Calculated properties

Task: estimate the LDA on r²SCAN+rVV10 geometries result for a slab model of the orthorhombic Pca21 Hf₀.₅Zr₀.₅O₂ (101) surface (free-standing, 8 cation layers) (c-axis polarization, alternating hafnium and zirconium planes, H₂O uptake of 5 per 37 Å² per side) (remark: not checked against measurements).
Answer: polymorph energy of the bulk from which the slab was cut, measured from the monoclinic (P21/c) bulk 43.3 meV per cation

Task: estimate the LDA on r²SCAN+rVV10 geometries result for a slab model of the orthorhombic Pca21 ZrO₂ (001) surface (free-standing, 6 cation layers) (polar axis c, each side gains 4 H₂O for every 27 Å² cell, face names follow the film's polarization when cut) (remark: not checked against measurements).
Answer: polymorph energy of the bulk from which the slab was cut, measured from the monoclinic (P21/c) bulk 40.1 meV per cation

Q: What does PBEsol on r²SCAN+rVV10 geometries give for a freestanding HfO₂ membrane with (101) faces and 2 cation layers, derived from the tetragonal P42/nmc polymorph (orientation given for a 3.6 × 3.6 × 5.2 Å bulk cell, uncapped film at its equilibrium in-plane lattice constants, areas referred to the as-cut film) (remark: not checked against measurements)?
A: The polymorph energy of the bulk from which the slab was cut, measured from the monoclinic (P21/c) bulk is 134.8 meV per cation.